DFT results

At the AM05 level, Bi<sub>2</sub>O<sub>2</sub>S (bismuth oxysulfide) [P-3m1] shows a theoretical smallest direct gap of 2.034 eV.
According to LAK, AlBNP [Pmc2<sub>1</sub>] has a theoretical smallest direct gap of 1.753 eV.
According to mBJ, Mg5ZnO6 [P-6m2] (at 8 GPa) has a theoretical smallest direct gap of 4.796 eV.
According to DFT (PBEsol), Ba4Se3Te [I4/mmm] has a theoretical smallest direct gap of 1.691 eV.
According to r2SCAN meta-GGA, Mg<sub>2</sub>Cd<sub>4</sub>Se<sub>5</sub>Te [P3m1] has a theoretical smallest direct gap of 0.800 eV.
At the HSE06 hybrid DFT level, SrPb<sub>5</sub>S<sub>6</sub> [C2/m] (pressurized to 1.5 GPa) shows a theoretical smallest direct gap of 1.466 eV.
According to DD-RSH-CAM, Ca<sub>4</sub>Nb<sub>2</sub>O<sub>9</sub> [P6<sub>3</sub>/m] has a theoretical smallest direct gap of 7.466 eV.
According to HISS, MoSiGe [P3<sub>2</sub>12] (+1.5% isotropic strain within the (0001) plane) has a theoretical smallest direct gap of 1.056 eV, an energy relative to the unstrained cell of 7.873 meV/atom and a mean in-plane stress, positive in tension of 5.923 GPa.
According to mBJ, Ba<sub>2</sub>MgF<sub>6</sub> [I4/mmm] ((001) biaxial strain, ε<sub>∥</sub> = +1.5%, ε<sub>⊥</sub> = 0) has a theoretical smallest direct gap of 8.778 eV.
At the HSEsol level, B<sub>7</sub>P<sub>2</sub>As<sub>3</sub>Sb<sub>2</sub> [R3m] shows a theoretical smallest direct gap of 2.064 eV.
At the HSE06 hybrid DFT level, SnGe<sub>12</sub>Si<sub>3</sub> [P3m1] (-1.5% isotropic strain within the (0001) plane) shows a theoretical smallest direct gap of 0.349 eV.
According to rVV10, MoN<sub>2</sub> (molybdenum dinitride) [P-6m2] (pressurized to 2.5 GPa) has a theoretical smallest direct gap of 1.255 eV.